Simulation summary

Ag2Au2AsF (Fdd2), (010) surface, 3.6 Å film; hybrid DFT (HSE06); valence band maximum below the vacuum level 5.22 eV
V3PdCu (110) surface (I4mm), film 8.5 angstroms in thickness; r²SCAN+SOC; work function Φ 4.69 eV
Ti3Pt (Pm-3n); HSE12; electronic density of states near the Fermi level (within about 0.4 eV) 0.761 states/eV per atom
BaCu2Si (R-3m), neutral silicon antisite on the copper site, simulation box of 32 atoms; hybrid DFT (HSE06); electronic density of states near the Fermi level (within about 0.4 eV) 0.310 states/eV per atom
Cd2ZnS2Te (Cm); BEEF-vdW (remark: doubtful: it includes the strain energy of another functional's geometry); ΔE_f -0.60 eV atom⁻¹
RbCl2F (P4/mmm); DFT-PBEsol (remark: without LO-TO splitting); highest phonon wavenumber at q = 0 (without LO–TO splitting) 447 cm-1
Zr5Ge4 (P63/mcm), Mo substituting for Zr (8-fold site), 1 in 20; DFT-PBEsol (remark: doubtful); energy of substitution 0.97 eV
Zr6CN2 (10-10) surface (P-31m), film 4.9 angstroms in thickness; MACE-MPA-0 (machine-learned potential); surface energy σ 1.85 J/m2